GGA-PBEsol gives TiCo2Ge (space group Fm-3m) (+2% biaxial strain in the (110) plane) (remark: without LO-TO splitting) a highest optical phonon frequency at Γ of 256 1/cm.